Calculated properties

r2SCAN meta-GGA run on SnZnO2 [Pm] finished: calculated bandgap = 0.25 eV
DFT (PBE) run on TaVN2 [P-6, #174], +1% biaxial strain in the (0001) plane finished: calculated bandgap = 0.00 eV
r2SCAN meta-GGA run on cubic double perovskite MgSr2TeO6 [Fm-3m] finished: calculated bandgap = 3.44 eV
Stillinger-Weber (force field) run on Cd2ZnS3 [I-4m2], +3% biaxial strain in the (001) plane, other dimensions held finished: strain energy per atom = 20.06 meV atom⁻¹, mean in-plane stress (negative in compression) = 4.387 GPa
LAK run on TaW2MoS8 [Pmm2, #25] (remark: doubtful: it includes the strain energy of another functional's geometry) finished: heat of formation = -0.94 eV/atom
DFT (PBEsol) run on Pt2AuAg [P2/m, #10], +5.4% shear strain between [010] and [001] finished: average distance from each atom to its closest neighbor = 2.768 Å, shortest Au–neighbor distance in the first coordination shell = 2.768 Å, maximum distance from Au to its first-shell neighbors = 2.907 Å
WC run on titanium [Im-3m, #229] finished: N(E) within ~0.2 eV of E_F = 2.287 states/eV per atom, mean carrier speed at the Fermi energy = 2.970 10⁵ m/s
DFT (PBEsol) run on MgCdZn2S4 [P3m1], +0.75% biaxial strain in the (0001) plane finished: volume = 21.5 Å³/atom
HSE06 hybrid DFT run on YAlBN3 [P3m1, #156] finished: calculated bandgap = 2.57 eV
DFT (PBEsol) run on copper zinc tin selenide [I-42m, #121], -2.4% biaxial strain in the (110) plane finished: lattice parameter a = 5.662 Å, length of lattice vector c = 11.06 Å, crystal density = 5.881 g cm⁻³, average distance from each atom to its closest neighbor = 2.399 Å, shortest Se–neighbor distance in the first coordination shell = 2.365 Å, maximum distance from Se to its first-shell neighbors = 2.583 Å [lab value: unstrained Cu2ZnSnSe4 (stannite, I-42m): a = 5.684, c = 11.353 Å (XRD), density 5.675 g/cm³ (300 K, X-ray)]
PET-OMAD-S (machine-learned potential) run on CuPt-ordered GaP0.5As0.5 [R3m, #160], +1% uniaxial strain along [11-20] finished: strain energy per atom = 0.638 meV atom⁻¹, uniaxial stress (tension positive) = 0.999 GPa
DFT (PBEsol) run on ordered Si0.5Sn0.5 [Imm2, #44], +1% uniaxial strain along [100] finished: strain energy per atom = 0.784 meV atom⁻¹, uniaxial stress (tension positive) = 0.943 GPa